First-principles data

| Compound | Space group | Case | Functional | Result |
|---|---|---|---|---|
| hexagonal In6Ni4Ca | P-6m2 | - | r2SCAN meta-GGA | crystal density 7.80 g/cm³; energy relative to the most stable decomposition products 97 meV atom⁻¹; atomization energy per atom 3.42 eV/atom; density of states at the Fermi energy 0.38 per eV per atom |
| rhombohedral praseodymium orthogallate | R-3c | - | a fit to the RPA's screening (on r2SCAN's bands) | inverse screening length 1.46 Å⁻¹ |
| tetragonal In3AuSr | I4mm | - | Eliashberg theory (on r2SCAN's linear response, with PBEsol's spin-orbit correction) | λ × mean-squared phonon energy from r2SCAN (SOC correction included, if any) 48 meV²; logarithmic average phonon frequency ω_log in r2SCAN, including any spin-orbit correction 8.1 meV |
| orthorhombic ordered TlSe0.5S0.5 | Fmmm | - | rev-vdW-DF2 | atomic volume 28 A^3/atom |
| Mg4Te3S | Pmm2 | - | r2SCAN+rVV10 | total magnetic moment per atom 0.0 μB per atom |
| rhombohedral Ga4Co5Fe | R-3m | double counting: fixed, bands: r2scan, kelvin: 600 | r2SCAN+DMFT at 600 K with a fixed double counting | change in resistivity ρ on lowering the assumed scattering rate from Γ to Γ/10 27 %; paramagnetic-state electron thermal conductivity at 600 K from dynamical mean-field theory 9.5 W/(m·K) |
| tetragonal AgPm2 | P4/mmm | - | r2SCAN meta-GGA | fraction of the positive contribution to thermal expansion canceled by modes with negative Grüneisen parameters at 300 K (r2SCAN) 3 %; mean linear thermal expansion coefficient at 300 K within the full quasi-harmonic approximation (r2SCAN) 11.8 10⁻⁶/K |
| tetragonal Nb5Se2 | I4/mmm | - | rev-vdW-DF2 | crystal density 7.87 g/cm³; energy relative to the most stable decomposition products 16 meV atom⁻¹; density of states at the Fermi energy 0.78 per eV per atom |